At the PET-MAD (a learned potential) level, the W Σ17(410) boundary (N in interstitial void no. 1) shows an energy of segregation per defect of -3.37 eV and a volume expansion per unit boundary area of 0.372 Å.
According to kinetic Monte Carlo on BEEF-vdW (Quantum ESPRESSO), oxygen on a monolayer of Pd on Au(111), after 30 L of O2 at 400 K has an oxygen coverage of 0.032 ML.